First-principles data

crystal; symmetry; case; functional; result
CrLiP2O7; C2; temperature: 300; HSE06; "relative contribution of four-phonon processes to the scattering of heat-carrying modes at room temperature, from the Boltzmann transport equation with HSE06 28.6 %; phonon MFP at 50% of cumulative κL at room temperature from the HSE06 Boltzmann transport equation 13.3 nm"
AlAsO3; R-3; -; HSE06+D3; "relative contribution of four-phonon processes to the scattering of heat-carrying modes at room temperature, from the Boltzmann transport equation with HSE06 2.0 %; phonon MFP at 50% of cumulative κL at room temperature from the HSE06 Boltzmann transport equation 158.5 nm; mean phonon thermal conductivity κph at room temperature for isotopically pure material (Boltzmann transport, HSE06) 37.25 W m⁻¹ K⁻¹"
SnIn2Te; I-42d; temperature: 300; HSE06; "relative contribution of four-phonon processes to the scattering of heat-carrying modes at room temperature, from the Boltzmann transport equation with HSE06 17.4 %; phonon MFP at 50% of cumulative κL at room temperature from the HSE06 Boltzmann transport equation 79.3 nm"
Y2CTe; R-3m; temperature: 300; HSE06; "relative contribution of four-phonon processes to the scattering of heat-carrying modes at room temperature, from the Boltzmann transport equation with HSE06 7.2 %; phonon MFP at 50% of cumulative κL at room temperature from the HSE06 Boltzmann transport equation 15.5 nm"
CaCuSe2O6; C2/c; temperature: 300; HSE06; "relative contribution of four-phonon processes to the scattering of heat-carrying modes at room temperature, from the Boltzmann transport equation with HSE06 9.2 %; phonon MFP at 50% of cumulative κL at room temperature from the HSE06 Boltzmann transport equation 9.9 nm"
GeSe2; Fd-3m; temperature: 300; HSE06; "relative contribution of four-phonon processes to the scattering of heat-carrying modes at room temperature, from the Boltzmann transport equation with HSE06 4.2 %; phonon MFP at 50% of cumulative κL at room temperature from the HSE06 Boltzmann transport equation 28.9 nm"
CrHgTeO6; P312; temperature: 300; HSE06; "relative contribution of four-phonon processes to the scattering of heat-carrying modes at room temperature, from the Boltzmann transport equation with HSE06 13.7 %; phonon MFP at 50% of cumulative κL at room temperature from the HSE06 Boltzmann transport equation 12.1 nm"
Hg4Te3S; P-43m; temperature: 300; HSE06; "relative contribution of four-phonon processes to the scattering of heat-carrying modes at room temperature, from the Boltzmann transport equation with HSE06 55.9 %; phonon MFP at 50% of cumulative κL at room temperature from the HSE06 Boltzmann transport equation 4.0 nm"